Ruddlesden-Popper Sr2TiO4 (at a pressure of 6 GPa) was studied in DFT (PBEsol), where its hole conductivity effective mass (directional harmonic mean) equals 1.408 m_0.
Within PBE+D3(BJ), W3MoSe8 (Imm2) (-0.75% biaxial strain in the (010) plane) is found to have a hole conductivity effective mass (directional harmonic mean) of 0.917 m_0, a strain energy per atom of 1.702 meV/atom and a mean in-plane stress σ∥ (positive = tensile) of -1.774 GPa.
CdHgSnTe4 (I-4, No. 82) was studied in DFT (PBE), where its hole conductivity effective mass (directional harmonic mean) equals 0.121 m_0.
Li4SrTe2Br2 (P4/mmm, No. 123) was studied in DFT (PBE), where its hole conductivity effective mass (directional harmonic mean) equals 1.281 m_0, its polycrystalline shear modulus in the Voigt-Reuss-Hill approximation equals 6.26 GPa, its VRH-averaged elastic modulus E equals 16.91 GPa, its single-crystal elastic constant C11 equals 34.40 GPa and its single-crystal elastic constant C12 equals 7.78 GPa.
Within GLLB-SC, zincblende AlP (F-43m, No. 216) (ε_biax = +1.6% in the (110) plane) is found to have a hole conductivity effective mass (directional harmonic mean) of 0.389 m_0.
InGa3Al4N8 (Cm, No. 8) (uniaxial strain ∥ [001]: +1.5%) was studied in DFT (PBEsol), where its hole conductivity effective mass (directional harmonic mean) equals 0.743 m_0, its strain energy per atom equals 2.129 meV/atom and its uniaxial stress σ (positive in tension) equals 4.119 GPa.
Within PBEsol+D3, KAg2PS4 (I-42m, No. 121) (at a pressure of 2 GPa) is found to have a hole conductivity effective mass (directional harmonic mean) of 0.403 m_0.
Within vdW-DF-cx, Al3B5N8 (Pmm2) (at 2 GPa) is found to have a hole conductivity effective mass (directional harmonic mean) of 1.465 m_0.
Li2CuTeS3I (Cm, No. 8) was studied in DFT (PBE), where its hole conductivity effective mass (directional harmonic mean) equals 0.777 m_0.
corundum-type In2O3 (R-3c) was studied in DFT (PBEsol) (remark: doubtful), where its hole conductivity effective mass (directional harmonic mean) equals 1.596 m_0.
Li3LaPAs (P3m1, No. 156) was studied in DFT (PBE), where its hole conductivity effective mass (directional harmonic mean) equals 0.464 m_0, its polycrystalline shear modulus in the Voigt-Reuss-Hill approximation equals 41.54 GPa, its VRH-averaged elastic modulus E equals 99.27 GPa, its single-crystal elastic constant C11 equals 117.1 GPa and its single-crystal elastic constant C12 equals 22.42 GPa.
Within DFT (PBEsol), ScNbO4 (P-4m2, No. 115) (constrained to the YNbO4 lattice) (remark: doubtful) is found to have a hole conductivity effective mass (directional harmonic mean) of 1.679 m_0.
NaMgHI2 (P2/m, No. 10) was studied in PW91, where its hole conductivity effective mass (directional harmonic mean) equals 0.733 m_0.
BaPb2As2O8 (P1, No. 1) was studied in DFT (PBEsol), where its hole conductivity effective mass (directional harmonic mean) equals 1.612 m_0.
Within PBE+D4, NaBiO2 (C2/c, No. 15) (uniaxial strain ∥ [001]: -0.75%) is found to have a hole conductivity effective mass (directional harmonic mean) of 0.460 m_0, a strain energy per atom of 0.331 meV/atom and a uniaxial stress σ (positive in tension) of -0.897 GPa.
BiPS4 (I-4, No. 82) was studied in DFT (LDA), where its hole conductivity effective mass (directional harmonic mean) equals 0.602 m_0, its polycrystalline shear modulus in the Voigt-Reuss-Hill approximation equals 9.06 GPa, its VRH-averaged elastic modulus E equals 25.15 GPa, its single-crystal elastic constant C11 equals 63.90 GPa and its single-crystal elastic constant C12 equals 43.86 GPa.
Within DFT (PBE), Na2TaNbO6 (R-3, No. 148) (remark: doubtful) is found to have a hole conductivity effective mass (directional harmonic mean) of 3.545 m_0.
Within DFT (r2SCAN), thortveitite-type Mg2As2O7 (C2/m) is found to have a hole conductivity effective mass (directional harmonic mean) of 1.416 m_0.
Within DFT (PBE), ordered Sc0.8Al0.2N (C2/m, No. 12) (remark: doubtful: the gap is so narrow that the bands may be inverted) is found to have a hole conductivity effective mass (directional harmonic mean) of 0.388 m_0.
ordered Sn0.2Si0.8C (R3m, No. 160) (ε_biax = +3.6% in the (11-20) plane) was studied in DFT (PBEsol), where its hole conductivity effective mass (directional harmonic mean) equals 0.561 m_0, its strain energy per atom equals 42.14 meV/atom and its mean in-plane stress σ∥ (positive = tensile) equals 15.65 GPa.
AlBN2 (Pmc21, No. 26) was studied in DFT (r2SCAN) (remark: doubtful), where its hole conductivity effective mass (directional harmonic mean) equals 0.900 m_0.
KLiO (I4/mmm) was studied in DFT (LDA) (remark: doubtful), where its hole conductivity effective mass (directional harmonic mean) equals 3.606 m_0.
Within r2SCAN+rVV10, GeZnO2 (Pmma, No. 51) is found to have a hole conductivity effective mass (directional harmonic mean) of 0.940 m_0.
CsTlCl3 (Fm-3m) (+2% uniaxial strain along [111]) was studied in DFT (PBE), where its hole conductivity effective mass (directional harmonic mean) equals 0.651 m_0, its strain energy per atom equals 0.205 meV/atom and its uniaxial stress σ (positive in tension) equals 0.066 GPa.